Relaxed structures from a DFT study of Be on Si's site next to interstitial H in SiC (P63mc)

They can include metastable forms and reference structures, such as a clean host or a free molecule. Learned potentials proposed many of the starting structures, and made any amorphous part.

A periodic cell (BeC200HSi199, net moment 1 μB), relaxed in HSE06:
401
Lattice="15.3642 0 0 -7.6821 13.3058 0 0 0 20.1129" pbc="T T T"
Si -0.007 0.031 0.004
Si 3.08 0.031 0.004
Si 6.149 0.003 -0.002
Si 9.218 0 -0.001
Si 12.288 0.003 -0.002
Si 7.682 2.663 -0.001
Si 10.755 2.663 -0.001
Si -3.071 5.32 -0.002
Si 6.143 5.32 -0.002
Si 9.218 5.323 -0.001
Si -4.609 7.986 0
Si -1.533 7.982 0
Si 4.606 7.982 0
Si 7.682 7.986 0
Si 0.002 10.643 -0.001
Si 3.071 10.643 -0.001
Si -6.146 10.655 0.002
Si -3.068 10.65 0.002
Si 6.14 10.65 0.002
H 1.537 2.591 1.018
C -0.001 0.007 1.891
C 3.073 0.007 1.892
C 6.146 0.001 1.885
C 9.218 -0.001 1.885
C 12.291 0.001 1.885
C -1.532 2.66 1.885
C 4.604 2.66 1.885
C 7.683 2.661 1.885
C 10.754 2.661 1.885
C -3.072 5.321 1.886
C 0.003 5.314 1.884
C 3.069 5.314 1.884
C 6.144 5.321 1.886
C 9.218 5.323 1.885
C -4.609 7.985 1.886
C -1.536 7.982 1.885
C 1.536 7.979 1.884
C 4.609 7.982 1.885
C 7.682 7.985 1.886
C -6.146 10.65 1.887
C -3.072 10.645 1.886
C 0 10.643 1.885
C 3.072 10.643 1.885
C 6.145 10.645 1.886
C 1.536 2.649 2.092
Si 6.145 1.777 2.512
Si 9.218 1.774 2.514
Si 12.292 1.777 2.512
Si -1.535 4.432 2.516
Si 4.607 4.432 2.516
Si 7.682 4.435 2.514
Si 10.755 4.435 2.514
Si -3.073 7.095 2.514
Si -0.001 7.091 2.511
Si 3.073 7.091 2.511
Si 6.146 7.095 2.514
Si 9.218 7.097 2.514
Si -4.61 9.759 2.515
Si -1.535 9.756 2.515
Si 1.536 9.755 2.513
Si 4.608 9.756 2.515
Si 7.682 9.759 2.515
Si -6.146 12.424 2.518
Si -3.072 12.419 2.515
Si 0 12.419 2.514
Si 3.072 12.419 2.514
Si 6.144 12.419 2.515
Si -0.024 1.764 2.566
Si 3.097 1.764 2.566
Si 1.536 4.453 2.552
C -0.013 1.768 4.445
C 3.085 1.768 4.445
C 6.147 1.775 4.407
C 9.218 1.774 4.406
C 12.29 1.775 4.407
C -1.536 4.434 4.411
C 1.536 4.444 4.435
C 4.608 4.434 4.411
C 7.682 4.435 4.406
C 10.755 4.435 4.406
C -3.073 7.096 4.406
C -0.001 7.095 4.405
C 3.074 7.095 4.405
C 6.146 7.096 4.406
C 9.218 7.097 4.406
C -4.61 9.758 4.407
C -1.536 9.757 4.406
C 1.536 9.756 4.405
C 4.609 9.757 4.406
C 7.682 9.758 4.407
C -6.146 12.422 4.412
C -3.073 12.417 4.408
C 0 12.418 4.406
C 3.073 12.418 4.406
C 6.145 12.418 4.408
Si 6.146 0 5.028
Si 9.218 0 5.027
Si 12.291 0 5.028
Si 1.536 2.66 5.044
Si 4.616 2.662 5.043
Si 7.683 2.661 5.027
Si 10.754 2.661 5.027
Si 13.82 2.662 5.043
Si -3.073 5.322 5.028
Si -0.003 5.325 5.039
Si 3.076 5.325 5.039
Si 6.146 5.322 5.028
Si 9.218 5.322 5.027
Si -4.61 7.983 5.027
Si -1.537 7.982 5.027
Si 1.536 7.981 5.026
Si 4.609 7.982 5.027
Si 7.682 7.983 5.027
Si -6.146 10.645 5.029
Si -3.072 10.644 5.028
Si 0 10.644 5.027
Si 3.072 10.644 5.027
Si 6.145 10.644 5.028
Si -4.606 13.301 5.043
Si 7.679 13.301 5.043
C 6.146 0 6.914
C 9.218 0 6.913
C 12.291 0 6.914
C 1.536 2.661 6.926
C 4.613 2.663 6.925
C 7.682 2.661 6.914
C 10.754 2.661 6.914
C 13.823 2.663 6.925
C -3.074 5.323 6.915
C -0.003 5.324 6.922
C 3.075 5.324 6.922
C 6.147 5.323 6.915
C 9.218 5.323 6.913
C -4.61 7.984 6.914
C -1.537 7.983 6.914
C 1.536 7.983 6.913
C 4.609 7.983 6.914
C 7.682 7.984 6.914
C -6.146 10.644 6.916
C -3.073 10.644 6.914
C 0 10.644 6.913
C 3.073 10.644 6.913
C 6.146 10.644 6.914
C -4.609 13.302 6.925
C 7.681 13.302 6.925
Si 1.536 0.885 7.55
Si 4.611 0.886 7.547
Si 7.682 0.887 7.542
Si 10.754 0.887 7.542
Si 13.826 0.886 7.547
Si -0.002 3.549 7.549
Si 3.074 3.549 7.549
Si 6.148 3.55 7.547
Si 9.218 3.549 7.542
Si 12.288 3.55 7.547
Si -1.539 6.21 7.546
Si 1.536 6.21 7.545
Si 4.611 6.21 7.546
Si 7.683 6.21 7.542
Si 10.754 6.21 7.542
Si -3.073 8.87 7.542
Si 0 8.87 7.541
Si 3.073 8.87 7.541
Si 6.146 8.87 7.542
Si 9.218 8.87 7.543
Si -4.609 11.529 7.547
Si -1.536 11.531 7.542
Si 1.536 11.531 7.542
Si 4.609 11.531 7.542
Si 7.682 11.529 7.547
C 1.536 0.886 9.439
C 4.61 0.887 9.437
C 7.682 0.887 9.434
C 10.754 0.887 9.434
C 13.827 0.887 9.437
C -0.001 3.549 9.438
C 3.074 3.549 9.438
C 6.147 3.549 9.437
C 9.218 3.549 9.434
C 12.289 3.549 9.437
C -1.538 6.21 9.436
C 1.536 6.21 9.436
C 4.611 6.21 9.436
C 7.683 6.21 9.434
C 10.754 6.21 9.434
C -3.073 8.87 9.434
C 0 8.87 9.433
C 3.073 8.87 9.433
C 6.146 8.87 9.434
C 9.218 8.87 9.435
C -4.609 11.53 9.438
C -1.537 11.531 9.434
C 1.536 11.531 9.434
C 4.609 11.531 9.434
C 7.682 11.53 9.438
Si -0.001 -0.001 10.056
Si 3.073 -0.001 10.056
Si 6.147 -0.001 10.055
Si 9.218 0 10.055
Si 12.29 -0.001 10.055
Si -1.538 2.662 10.056
Si 1.536 2.661 10.056
Si 4.611 2.662 10.056
Si 7.683 2.662 10.055
Si 10.754 2.662 10.055
Si -3.075 5.323 10.057
Si -0.001 5.323 10.056
Si 3.073 5.323 10.056
Si 6.147 5.323 10.057
Si 9.218 5.323 10.055
Si -4.61 7.984 10.056
Si -1.537 7.984 10.055
Si 1.536 7.984 10.054
Si 4.61 7.984 10.055
Si 7.682 7.984 10.056
Si -6.146 10.643 10.057
Si -3.073 10.644 10.056
Si 0 10.644 10.055
Si 3.073 10.644 10.055
Si 6.145 10.644 10.056
C -0.001 0 11.941
C 3.073 0 11.941
C 6.147 -0.001 11.939
C 9.218 0 11.941
C 12.29 -0.001 11.939
C 1.536 2.662 11.94
C 4.611 2.661 11.941
C 7.683 2.662 11.94
C 10.753 2.662 11.94
C 13.826 2.661 11.941
C -3.074 5.323 11.942
C -0.001 5.324 11.941
C 3.073 5.324 11.941
C 6.147 5.323 11.942
C 9.218 5.323 11.942
C -4.61 7.984 11.942
C -1.537 7.984 11.941
C 1.536 7.985 11.94
C 4.61 7.984 11.941
C 7.682 7.984 11.942
C -6.146 10.644 11.942
C -3.073 10.644 11.941
C 0 10.644 11.941
C 3.073 10.644 11.941
C 6.145 10.644 11.941
Si -0.001 1.775 12.566
Si 3.073 1.775 12.566
Si 6.148 1.773 12.567
Si 9.218 1.774 12.57
Si 12.289 1.773 12.567
Si -1.538 4.436 12.568
Si 1.536 4.436 12.567
Si 4.611 4.436 12.568
Si 7.683 4.435 12.57
Si 10.754 4.435 12.57
Si -3.073 7.097 12.571
Si 0 7.099 12.567
Si 3.073 7.099 12.567
Si 6.146 7.097 12.571
Si 9.218 7.097 12.571
Si -4.609 9.758 12.571
Si -1.536 9.758 12.57
Si 1.536 9.758 12.569
Si 4.609 9.758 12.57
Si 7.682 9.758 12.571
Si -6.146 12.418 12.568
Si -3.071 12.418 12.567
Si 0.001 12.418 12.569
Si 3.072 12.418 12.569
Si 6.144 12.418 12.567
C -0.001 1.776 14.457
C 3.073 1.776 14.457
C 6.15 1.772 14.456
C 9.218 1.773 14.461
C 12.287 1.772 14.456
C -1.538 4.436 14.458
C 1.536 4.438 14.457
C 4.611 4.436 14.458
C 7.682 4.435 14.462
C 10.754 4.435 14.462
C -3.074 7.097 14.463
C -0.001 7.1 14.457
C 3.073 7.1 14.457
C 6.146 7.097 14.463
C 9.218 7.097 14.463
C -4.61 9.759 14.463
C -1.537 9.758 14.462
C 1.536 9.758 14.461
C 4.609 9.758 14.462
C 7.682 9.759 14.463
C -6.146 12.42 14.459
C -3.07 12.418 14.458
C 0.001 12.417 14.461
C 3.072 12.417 14.461
C 6.143 12.418 14.458
Si 3.076 0.001 15.071
Si 6.148 0 15.081
Si 9.218 -0.001 15.083
Si 12.289 0 15.081
Si 15.361 0.001 15.071
Si 1.536 2.664 15.075
Si 4.615 2.66 15.072
Si 7.683 2.661 15.083
Si 10.754 2.661 15.083
Si 13.821 2.66 15.072
Si -3.074 5.322 15.083
Si -0.002 5.326 15.074
Si 3.074 5.326 15.074
Si 6.146 5.322 15.083
Si 9.218 5.323 15.084
Si -4.61 7.984 15.084
Si -1.537 7.984 15.083
Si 1.536 7.984 15.082
Si 4.61 7.984 15.083
Si 7.682 7.984 15.084
Si -6.146 10.646 15.083
Si -3.073 10.645 15.083
Si 0 10.644 15.083
Si 3.072 10.644 15.083
Si 6.145 10.645 15.083
C 4.622 2.656 16.95
C 13.814 2.656 16.949
C 3.081 0 16.955
C 9.218 -0.001 16.969
C 15.355 0 16.955
C 1.536 2.671 16.968
C 7.684 2.661 16.969
C 10.753 2.661 16.969
C -3.074 5.322 16.97
C -0.003 5.331 16.953
C 3.075 5.331 16.953
C 6.146 5.322 16.97
C 9.218 5.323 16.97
C -4.61 7.985 16.97
C -1.538 7.985 16.97
C 1.536 7.982 16.968
C 4.61 7.985 16.97
C 7.683 7.985 16.97
C -6.146 10.648 16.97
C -3.073 10.646 16.97
C 0 10.643 16.97
C 3.072 10.643 16.969
C 6.146 10.646 16.97
C -1.534 13.304 16.967
C 4.606 13.304 16.967
Si 1.536 0.876 17.564
Si 4.614 0.889 17.592
Si 7.684 0.887 17.598
Si 10.753 0.887 17.598
Si 13.822 0.889 17.592
Si 6.149 3.547 17.6
Si 9.218 3.548 17.599
Si 12.288 3.547 17.6
Si -0.033 3.558 17.579
Si 3.106 3.558 17.579
Si -1.537 6.209 17.6
Si 1.536 6.205 17.594
Si 4.61 6.209 17.6
Si 7.682 6.21 17.599
Si 10.755 6.21 17.599
Si -3.074 8.872 17.598
Si 0 8.869 17.598
Si 3.073 8.869 17.598
Si 6.146 8.872 17.598
Si 9.218 8.873 17.599
Si -4.609 11.535 17.597
Si -1.535 11.532 17.598
Si 1.536 11.531 17.598
Si 4.608 11.532 17.598
Si 7.682 11.535 17.597
C 1.536 0.821 19.433
C -0.03 3.549 19.436
C 3.103 3.55 19.436
C 4.617 0.889 19.483
C 7.684 0.887 19.49
C 10.752 0.887 19.49
C 13.82 0.889 19.483
Be 1.536 2.782 19.484
C 6.149 3.545 19.492
C 9.218 3.549 19.491
C 12.288 3.545 19.492
C -1.533 6.207 19.492
C 1.536 6.203 19.485
C 4.606 6.207 19.492
C 7.681 6.212 19.491
C 10.755 6.212 19.491
C -3.074 8.873 19.49
C 0.001 8.869 19.49
C 3.071 8.869 19.49
C 6.146 8.873 19.49
C 9.218 8.877 19.492
C -4.609 11.54 19.491
C -1.534 11.533 19.49
C 1.536 11.531 19.49
C 4.606 11.533 19.49
C 7.681 11.54 19.491
Si -1.517 2.669 20.1
Si 4.589 2.669 20.1
Si 0.013 5.293 20.103
Si 3.06 5.293 20.103
Si 1.536 7.976 20.11

A periodic cell (BeC200HSi199, charge -1), relaxed in HSE06:
401
Lattice="15.3642 0 0 -7.6821 13.3058 0 0 0 20.1129" pbc="T T T"
Si 0.003 0.002 0.002
Si 3.063 0.006 0.002
Si 6.156 0.006 0.002
Si 9.215 0.002 0.002
Si 12.291 0.001 0.001
Si -1.536 2.661 0
Si 1.536 2.658 0.002
Si 4.609 2.653 0.001
Si 7.682 2.658 0.002
Si 10.754 2.661 0
Si -3.073 5.323 0
Si -0.001 5.322 0.001
Si 3.073 5.32 0.001
Si 6.146 5.32 0.001
Si 9.219 5.322 0.001
Si -4.606 7.986 0.002
Si -1.54 7.986 0.002
Si 1.534 7.985 0.001
Si 4.609 7.984 0
Si 7.684 7.985 0.001
Si -6.139 10.649 0.001
Si -3.073 10.633 0.002
Si -0.007 10.649 0.001
Si 3.07 10.646 0.001
Si 6.148 10.646 0.001
C 3.066 0.004 1.849
C 6.152 0.004 1.849
C -3.073 10.637 1.849
C 12.291 -0.001 1.887
C -1.536 2.661 1.886
C 1.539 2.662 1.888
C 4.609 2.659 1.885
C 7.679 2.662 1.888
C 10.754 2.661 1.886
C -3.073 5.323 1.886
C 0.001 5.323 1.887
C 3.074 5.322 1.886
C 6.145 5.322 1.886
C 9.217 5.323 1.887
C -4.611 7.986 1.888
C -1.535 7.986 1.888
C 1.536 7.985 1.886
C 4.609 7.984 1.886
C 7.682 7.985 1.886
C -6.144 10.646 1.885
C -0.002 10.646 1.885
C 3.072 10.644 1.886
C 6.146 10.644 1.886
C -7.681 13.303 1.888
C 1.535 13.303 1.888
Be -3.073 12.419 2
Si 3.083 1.733 2.495
Si 6.135 1.733 2.495
Si 0.006 1.771 2.509
Si 9.213 1.771 2.509
Si 12.291 1.774 2.512
Si -1.536 4.436 2.512
Si 1.537 4.43 2.511
Si 4.609 4.425 2.511
Si 7.681 4.43 2.511
Si 10.754 4.436 2.512
Si -3.073 7.103 2.509
Si -0.004 7.101 2.511
Si 3.071 7.096 2.513
Si 6.147 7.096 2.513
Si 9.223 7.101 2.511
Si -4.579 9.788 2.495
Si -1.567 9.788 2.495
Si 1.528 9.763 2.511
Si 4.609 9.759 2.513
Si 7.691 9.763 2.511
Si -6.105 12.43 2.495
Si -0.041 12.43 2.495
Si 3.067 12.421 2.511
Si 6.151 12.421 2.511
H -3.07 12.419 3.57
C 0 1.774 4.405
C 3.072 1.768 4.405
C 6.146 1.768 4.405
C 9.219 1.775 4.405
C 12.291 1.774 4.406
C -1.537 4.436 4.406
C 1.536 4.435 4.406
C 4.609 4.433 4.406
C 7.682 4.435 4.406
C 10.755 4.436 4.406
C -3.073 7.096 4.405
C 0 7.097 4.406
C 3.072 7.097 4.406
C 6.146 7.097 4.406
C 9.219 7.097 4.406
C -4.603 9.761 4.405
C -1.543 9.761 4.405
C 1.534 9.759 4.406
C 4.609 9.758 4.406
C 7.684 9.759 4.406
C -6.14 12.423 4.405
C -0.006 12.423 4.405
C 3.072 12.419 4.406
C 6.146 12.419 4.406
C -3.073 12.419 4.644
Si 0.004 -0.001 5.022
Si 9.214 -0.001 5.022
Si 12.291 -0.001 5.024
Si -1.535 2.661 5.024
Si 1.539 2.659 5.022
Si 4.609 2.653 5.02
Si 7.679 2.659 5.022
Si 10.753 2.661 5.024
Si -3.073 5.324 5.024
Si 0 5.323 5.024
Si 3.073 5.32 5.024
Si 6.145 5.32 5.024
Si 9.218 5.323 5.024
Si -4.609 7.988 5.022
Si -1.538 7.988 5.022
Si 1.535 7.985 5.024
Si 4.609 7.984 5.025
Si 7.683 7.985 5.024
Si -6.139 10.649 5.02
Si -0.007 10.649 5.02
Si 3.071 10.645 5.024
Si 6.148 10.645 5.024
Si 3.049 0.014 5.074
Si 6.17 0.014 5.075
Si -3.073 10.617 5.074
C -0.001 0.001 6.915
C 9.219 0.001 6.915
C 12.291 0 6.913
C -1.537 2.662 6.913
C 1.535 2.661 6.915
C 4.609 2.66 6.915
C 7.683 2.661 6.915
C 10.755 2.662 6.913
C -3.073 5.322 6.913
C 0 5.323 6.913
C 3.073 5.322 6.913
C 6.145 5.322 6.913
C 9.218 5.323 6.913
C -4.609 7.983 6.915
C -1.537 7.983 6.915
C 1.536 7.984 6.913
C 4.609 7.984 6.913
C 7.682 7.984 6.913
C -6.145 10.646 6.915
C -0.001 10.646 6.915
C 3.072 10.645 6.913
C 6.146 10.645 6.913
C 3.059 0.008 6.953
C 6.159 0.008 6.953
C -3.073 10.63 6.953
Si 10.755 0.887 7.54
Si 13.827 0.887 7.54
Si 0 3.549 7.54
Si 3.073 3.547 7.541
Si 6.146 3.547 7.541
Si 9.218 3.549 7.54
Si 12.291 3.548 7.54
Si -1.536 6.21 7.54
Si 1.536 6.21 7.54
Si 4.609 6.209 7.54
Si 7.682 6.21 7.54
Si 10.754 6.21 7.54
Si -0.001 8.871 7.541
Si 3.072 8.871 7.54
Si 6.146 8.871 7.54
Si 9.22 8.871 7.541
Si 1.535 11.533 7.541
Si 4.609 11.532 7.54
Si 7.683 11.533 7.541
Si 1.528 0.892 7.558
Si 4.609 0.89 7.556
Si 7.69 0.892 7.559
Si -3.073 8.862 7.558
Si -4.612 11.531 7.556
Si -1.534 11.531 7.556
C 1.531 0.891 9.447
C 4.609 0.889 9.446
C 7.688 0.891 9.447
C 10.756 0.887 9.435
C 13.827 0.887 9.435
C -0.001 3.549 9.435
C 3.072 3.548 9.436
C 6.146 3.548 9.436
C 9.219 3.549 9.435
C 12.291 3.548 9.434
C -1.536 6.209 9.435
C 1.536 6.21 9.434
C 4.609 6.21 9.434
C 7.682 6.21 9.434
C 10.755 6.209 9.435
C -3.073 8.864 9.447
C -0.001 8.87 9.436
C 3.073 8.871 9.434
C 6.146 8.871 9.434
C 9.219 8.87 9.436
C -4.611 11.531 9.446
C -1.535 11.531 9.446
C 1.536 11.532 9.436
C 4.609 11.532 9.434
C 7.682 11.532 9.436
Si 3.071 0.001 10.061
Si 6.148 0.001 10.061
Si 9.221 0 10.06
Si 12.291 0 10.055
Si 15.361 0 10.059
Si -1.537 2.662 10.055
Si 1.535 2.664 10.059
Si 4.609 2.663 10.059
Si 7.683 2.664 10.06
Si 10.755 2.662 10.055
Si -3.073 5.322 10.055
Si 0 5.323 10.055
Si 3.073 5.323 10.055
Si 6.146 5.323 10.055
Si 9.218 5.323 10.055
Si -1.535 7.981 10.06
Si 1.536 7.984 10.055
Si 4.609 7.984 10.054
Si 7.682 7.984 10.055
Si 10.754 7.981 10.06
Si -3.073 10.642 10.061
Si 0.001 10.644 10.059
Si 3.073 10.645 10.055
Si 6.145 10.645 10.055
Si 9.217 10.644 10.059
C 3.072 0.001 11.946
C 6.146 0.001 11.946
C 9.22 0 11.945
C 12.291 0 11.941
C 15.362 0 11.945
C -1.537 2.662 11.942
C 1.536 2.663 11.945
C 4.609 2.663 11.944
C 7.682 2.663 11.945
C 10.755 2.662 11.942
C -3.073 5.322 11.942
C 0 5.323 11.941
C 3.073 5.323 11.941
C 6.145 5.323 11.941
C 9.218 5.323 11.941
C -1.535 7.982 11.945
C 1.537 7.983 11.941
C 4.609 7.984 11.941
C 7.681 7.983 11.941
C 10.753 7.982 11.945
C -3.073 10.644 11.946
C 0.001 10.644 11.944
C 3.073 10.645 11.941
C 6.145 10.645 11.941
C 9.217 10.644 11.944
Si -0.001 1.775 12.572
Si 3.073 1.775 12.573
Si 6.146 1.775 12.573
Si 9.219 1.775 12.572
Si 12.291 1.774 12.571
Si -1.536 4.436 12.571
Si 1.536 4.437 12.572
Si 4.609 4.437 12.572
Si 7.682 4.437 12.572
Si 10.755 4.436 12.571
Si -3.073 7.096 12.572
Si 0.001 7.096 12.572
Si 3.073 7.097 12.571
Si 6.145 7.097 12.571
Si 9.217 7.096 12.572
Si -4.61 9.757 12.573
Si -1.536 9.757 12.573
Si 1.537 9.757 12.572
Si 4.609 9.758 12.571
Si 7.681 9.757 12.572
Si -6.147 12.419 12.573
Si -3.073 12.419 12.573
Si 0.001 12.419 12.573
Si 3.074 12.418 12.572
Si 6.144 12.418 12.572
C -0.001 1.775 14.462
C 3.073 1.775 14.462
C 6.146 1.775 14.462
C 9.219 1.775 14.462
C 12.291 1.774 14.463
C -1.536 4.436 14.463
C 1.536 4.437 14.462
C 4.609 4.437 14.462
C 7.682 4.437 14.462
C 10.755 4.436 14.463
C -3.073 7.096 14.462
C 0.001 7.096 14.462
C 3.073 7.097 14.462
C 6.145 7.097 14.462
C 9.217 7.096 14.462
C -4.61 9.757 14.462
C -1.536 9.757 14.462
C 1.538 9.757 14.462
C 4.609 9.757 14.462
C 7.681 9.757 14.462
C -6.147 12.419 14.462
C -3.073 12.419 14.461
C 0.001 12.419 14.462
C 3.074 12.418 14.462
C 6.144 12.418 14.462
Si -0.001 -0.001 15.084
Si 3.073 0 15.084
Si 6.146 0 15.084
Si 9.219 -0.001 15.084
Si 12.291 0 15.086
Si -1.536 2.661 15.086
Si 1.536 2.663 15.084
Si 4.609 2.662 15.085
Si 7.682 2.663 15.084
Si 10.755 2.661 15.086
Si -3.073 5.323 15.086
Si 0 5.323 15.086
Si 3.073 5.323 15.086
Si 6.145 5.323 15.086
Si 9.218 5.323 15.086
Si -4.611 7.983 15.084
Si -1.535 7.983 15.084
Si 1.537 7.984 15.086
Si 4.609 7.984 15.086
Si 7.681 7.984 15.086
Si -6.147 10.644 15.085
Si -3.073 10.645 15.084
Si 0.001 10.644 15.085
Si 3.073 10.645 15.086
Si 6.145 10.645 15.086
C 3.071 0.001 16.964
C 6.147 0.001 16.964
C 9.221 -0.001 16.965
C 12.291 0 16.97
C 15.362 -0.001 16.965
C -1.537 2.661 16.97
C 1.536 2.664 16.965
C 4.609 2.663 16.966
C 7.682 2.664 16.965
C 10.755 2.661 16.97
C -3.073 5.323 16.97
C 0 5.323 16.97
C 3.073 5.323 16.97
C 6.145 5.323 16.97
C 9.218 5.323 16.97
C -1.535 7.982 16.965
C 1.537 7.984 16.97
C 4.609 7.984 16.97
C 7.682 7.984 16.97
C 10.753 7.982 16.965
C -3.073 10.643 16.964
C 0.001 10.644 16.966
C 3.073 10.645 16.97
C 6.145 10.645 16.97
C 9.217 10.644 16.966
Si 1.534 0.889 17.594
Si 4.609 0.887 17.599
Si 7.684 0.889 17.594
Si 10.754 0.887 17.601
Si 13.828 0.887 17.601
Si 0.001 3.548 17.601
Si 3.073 3.547 17.6
Si 6.145 3.547 17.6
Si 9.217 3.548 17.601
Si 12.291 3.548 17.601
Si -1.536 6.21 17.601
Si 1.536 6.21 17.601
Si 4.609 6.209 17.601
Si 7.682 6.21 17.601
Si 10.754 6.21 17.601
Si -3.073 8.868 17.594
Si -0.001 8.872 17.6
Si 3.072 8.871 17.601
Si 6.146 8.871 17.601
Si 9.219 8.872 17.6
Si -4.609 11.532 17.599
Si -1.537 11.532 17.599
Si 1.535 11.532 17.6
Si 4.609 11.532 17.601
Si 7.683 11.532 17.6
C 1.527 0.893 19.473
C 4.609 0.888 19.478
C 7.691 0.893 19.473
C 10.756 0.887 19.491
C 13.827 0.887 19.491
C 0 3.55 19.491
C 3.073 3.548 19.49
C 6.146 3.548 19.49
C 9.218 3.55 19.491
C 12.291 3.548 19.491
C -1.536 6.209 19.491
C 1.537 6.21 19.492
C 4.609 6.21 19.491
C 7.682 6.21 19.491
C 10.754 6.209 19.491
C -3.073 8.86 19.473
C -0.001 8.871 19.49
C 3.073 8.871 19.491
C 6.146 8.871 19.491
C 9.219 8.871 19.49
C -4.61 11.532 19.478
C -1.536 11.532 19.478
C 1.536 11.532 19.49
C 4.609 11.532 19.491
C 7.682 11.532 19.49
